Calculated properties

Crystal & Space group & System & Functional & Remark & Result \\
\hline
bixbyite In2O3 & Ia-3 & Ga on In's site next to interstitial O, charge +1, C1 symmetry, atom: the defect's O, with 1 O, 1 Ga and 1 In as neighbours & DFT-r2SCAN & - & highest local vibrational mode (LVM) frequency with only this atom allowed to move 773 cm-1; second-highest vibrational wavenumber from the single-atom partial Hessian (all other atoms frozen) 430 cm-1; ν̃_E (softest axis, all other atoms fixed) 225 cm-1 \\
the second transition state in the aqueous cleavage of the Sn-O bond of Sn(OH)3-OSn(OH)3 (a cluster model of SnO2) by HF2⁻ & - & 3 further explicit waters, etchant at 1 mol/L, a path on which the metal first binds the new group; at this point: Sn-F forms & ωB97M-V/SMD//B3LYP-D4 & - & Sn-O Wiberg bond order (bond to the leaving group) 0.40; central Sn atomic charge (IAO) 2.01 e; IAO charge q(O) of the leaving atom -0.86 e; Wiberg bond order of the Sn–F bond being formed 0.07 \\
SiC & F$\bar{4}$3m, No. 216 & Nb on Si's site at the perfect screw dislocation, Burgers vector 1/2⟨110⟩, line along ⟨110⟩, core structure: glide set, reconstructed with a double period, one defect per 12.3 Å of line & dielectric-dependent r2SCAN hybrid on r2SCAN geometries & the same calculation in r2SCAN missed its lab check in Si & binding energy to the dislocation in charge state +1 (positive = attractive) 1.27 eV \\
hydroxylated monoclinic-phase HfO$_{2}$($\bar{1}$11) at 2.3 terminal plus 2.3 bridging OH per nm² & - & reaction O-H* + NbF5 → O-NbF4* + HF (first ligand exchange), lateral cell size 1.31 nm² & HSE06-D3(BJ)//r2SCAN+rVV10 & r2SCAN+rVV10 missed its lab check on barriers; other bonds change too & E$_{act}$ (adsorbed reactants → TS) 1.02 eV; overall barrier height including desorption, max(E$_{j}$ − E$_{i}$) over all states i and later states j 1.12 eV \\
amorphous oxide of In and Ga in the atomic ratio 1:2 & - & Ga atom (bonded to 4 O at 1.77 to 1.92 Å), no defects, quench #8 & LAK on r2SCAN geometries & such values missed their lab check; a learned potential made the glass & nuclear quadrupole coupling constant C_Q of ⁷¹Ga 22.5 MHz \\
interstitial H near the interface of HfO2/SiO2 on Si(001) & - & 2.0 Å into the amorphous HfO2 from interface 3, the second interface of SiO2 with HfO2, bonded to 1 O at charge +1, bonded to 2 Hf at charge -1 & DFT-HSE06 & one site in one model; shallow levels aren't counted; its depth differs with its charge & most stable defect charge state with the Fermi energy at the top of the silicon valence band 1 e; q at E$_{F}$ = E$_{CBM}$ of Si -1 e \\
amorphous In-Ga-Zn oxide (In:Ga:Zn = 4:1:1) & - & O atom (neighbours Ga at 1.80 Å (which has 4 O), Ga at 1.91 Å (5 O), In at 2.08 Å (5 O)), defect-free, quenched sample 6, 1 eV broadening, energy scale calibrated to ZnO's measured peak & LAK with a full core hole on r2SCAN geometries & not checked against measurements; a learned potential made the glass & O K-edge absorption cross section at the 1st of 2 peaks 1.08 Mb; O K-edge absorption cross section at the 2nd of 2 peaks 0.68 Mb \\
anatase TiO$_{2}$(001) hydroxylated to 4.7 terminal OH groups/nm² & - & surface Ti atom (bonded to 6 O; 1.6 Å below the adsorbate-free surface's top heavy atom) beside reacted MeSO3H (split into CH3O3S (on Ti) and H (on O)), coverage 0.78 × 10¹⁴ cm⁻² & r2SCAN on r2SCAN+rVV10 geometries & the real surface's full reconstruction is left out; other products may be lower & Bader atomic charge q(Ti) in the electronic ground state 2.29 e; Bader charge of Ti with the core hole (hole charge included) 2.10 e \\
layered hexagonal AlN co-doped with 8.33 cat% Zn and 8.33 cat% Hf, held flat & - & in-plane cell vectors of the wurtzite phase's (0001) plane scaled by +3% biaxial strain, one special quasi-random Al$_{40}$Zn$_{4}$Hf$_{4}$N$_{48}$ cell & r2SCAN+rVV10 & not checked against measurements & ΔE relative to the wurtzite film 169.4 meV per formula unit \\
bare W(100) & - & 0.80 nm² cell & r2SCAN+rVV10 & r2SCAN+rVV10's magnetism here may be an artefact & Φ 4.43 eV \\
H-covered Si(001)-2×1 & - & band of the scissor of BH2 bonded to two Si (one mode per cell) at the reacting site after the step BH3(g) + H* → BH2* + H2(g) (at a surface Si atom), 2.4 nm² cell & DFT-PBEsol & not checked against measurements; other bonds also changed, which the equation doesn't show; the product may have lower forms & per-cell infrared absorption intensity for light polarized normal to the surface 2.9 km/mol \\
Co_3 on TiN(111) covered by a full O layer at the positions of the next N, H attached to one O out of three & - & lowest-energy geometry found, no chemical reaction with the support & r2SCAN+rVV10 & this method missed its lab check; rests on an intact structure that is metastable against reacting with the surface; an idealized termination; the reference is hcp Co, though this method puts fcc lower & energy per metal atom referenced to the bulk phase of the metal 2.44 eV \\
alpha-cristobalite SiO$_{2}$ (101) surface carrying 4.9 × 10¹⁴ single silanols/cm² & - & band of the Si-O stretch of O bonded to Hf and Si (mixed with the bend of OH bonded to Hf and Si; one mode per cell) at the reacting site after the step O-HfCl3* + Me2NNH2 → O-HfCl2(NHNMe2)* + HCl (earlier: HfCl4 binds at O-H and loses Cl as HCl), A$_{cell}$ = 1.6 nm² & DFT-PBEsol & the product may have lower forms & mean bond length ⟨r⟩ of the stretching bonds 1.616 Å \\
reaction Ni(CH2CHCH2)Cp(g) + 7/2 AlH3(N(CH3)3)(g) → NiAl3(s) + 1/2 AlCp(g) + 1/2 CpH(g) + 7/2 N(CH3)3(g) + C2H4(g) + 7/2 H2(g) + CH4(g) & - & - & rev-vdW-DF2 & this method missed its lab check, putting depositions too far uphill & reaction energy from total electronic energies -2.69 eV; reaction free energy at 200 °C with each gas at 1 bar -5.94 eV; reaction free energy at 300 °C with each gas at 1 bar -6.62 eV; reaction free energy at 400 °C with each gas at 1 bar -7.29 eV \\
CHCCHCHCHCC adsorbed on Rh(100) & - & - & r2SCAN+rVV10//rev-vdW-DF2 & the same calculation in rev-vdW-DF2 missed its lab check & ΔE$_{f}$ [CH$_{4}$(g)/H$_{2}$(g) reference] 6.54 eV \\
amorphous InGaZnO$_{4}$ (a-InGaZnO$_{4}$) & - & O atom (bonded to 2 Ga and 1 Zn; 2.87 Å from the defect) at interstitial H (charge -1; as H on metal; nearest metals In at 1.8 Å, In at 2.2 Å, Zn at 2.4 Å, Ga at 3.1 Å and Ga at 3.3 Å) & DFT-r2SCAN & not checked against measurements; a learned potential made the glass; usually not the lowest form at this charge; includes a lasting rearrangement of the glass; without the cell's charged background, about 0.2 eV higher per unit of positive charge; with the core hole its sign may differ & O 1s XPS binding energy shift (initial-state approximation) referenced to the mean of all O sites in the defect-free film 0.49 eV; initial-state contribution to the O 1s binding energy shift, referenced to the same atom with no defect present 0.21 eV \\